With r2SCAN, we obtain for NbF [Cmmm] a total magnetic moment per atom of 0.00 Bohr magnetons per atom. Calculations on Mn2Co3Ge [R-3m, no. 166] with r2SCAN yield an energy lowering from the most stable collinear to a spiral spin structure of 0.0 meV per magnetic atom, a spin-spiral rotation angle per unit length of 0 ° per nm and a spin-spiral turn angle between the closest neighbors that turn, measured from collinear alignment of 0.00 °.